Calculated properties

compound & symmetry & case & method & result \\
\hline
ordered Ag$_4$Al$_{1.5}$Ga$_{1.5}$ & Pm & - & r2SCAN & mean separation ⟨d⟩ between aluminum and its 12 closest neighbors 2.857 angstrom; mean separation ⟨d⟩ between gallium and its 12 closest neighbors 2.863 angstrom \\
Cs3H2Br & P-3m1 & neutral H vacancy, 24-atom cell & MS0 & net spin magnetic moment per cell 1.003 μB; maximum local spin moment 0.019 μB \\